Formula; Symmetry; System; Theory; Remark; Result
LaRh4Sc5; P4/mmm; -; DFT-PBEsol; -; density of states within about 0.4 eV of the Fermi level 0.667 states/eV per atom
Ga5PdSc3; P-62m; lead substitutional on gallium (Pb_Ga) (12-fold site), 20% Pb; hybrid DFT (HSE06); -; density of states within about 0.4 eV of the Fermi level 0.342 states/eV per atom
L12 MnPt3; -; niobium substitutional on platinum (Nb_Pt), 1 in 24; DFT-PBEsol; -; "density of states within about 0.4 eV of the Fermi level 0.750 states/eV per atom; spin polarisation near the Fermi level 28.88 %; largest spin moment on one atom 3.773 μB"
CaSb3; C2/m; neutral oxygen interstitial (O_i), 32-atom cell; hybrid DFT (HSE06); doubtful: the cells may differ in a second way, such as a distortion that only some of them made, so their differences needn't come from the stated change; density of states within about 0.4 eV of the Fermi level 0.079 states/eV per atom
AlMg2Rh2; P4/mbm; -; vdW-DF-cx; -; density of states within about 0.4 eV of the Fermi level 0.272 states/eV per atom
SSc6Se5; C2/m; neutral interstitial sulfur (S_i), 36-atom cell; DFT (r2SCAN); -; density of states within about 0.4 eV of the Fermi level 0.410 states/eV per atom
Al5Co2Ni; R-3m; copper substitutional on cobalt (Cu_Co), 12.5% Cu; DFT-PBEsol; -; "density of states within about 0.4 eV of the Fermi level 0.818 states/eV per atom; spin polarisation near the Fermi level -45.88 %; net spin moment of the cell 11.16 μB; largest spin moment on one atom 1.325 μB"
AgIn3La2; P3m1; neutral lanthanum vacancy (V_La) (site 2 of 2), 36-atom cell; HSE12s; -; density of states within about 0.4 eV of the Fermi level 0.454 states/eV per atom
AuIn8Y2; Cmmm; neutral yttrium-on-indium antisite (Y_In) (site 3 of 3), 33-atom cell; hybrid DFT (HSE06); -; density of states within about 0.4 eV of the Fermi level 0.357 states/eV per atom
HfMoN4Ti2; P-3m1; -; rMS-RPBEl; -; density of states within about 0.4 eV of the Fermi level 0.444 states/eV per atom
NbMo3As6; Cm; neutral Nb-on-Mo antisite (next to 6 As, 3 Mo and 2 Nb), 30-atom cell; DFT (r2SCAN); -; density of states within about 0.4 eV of the Fermi level 0.402 states/eV per atom
Al8HfSc3; Cm; neutral hafnium-on-aluminum antisite (Hf_Al) (site 2 of 4), 36-atom cell; DFT-PBEsol; -; density of states within about 0.4 eV of the Fermi level 0.588 states/eV per atom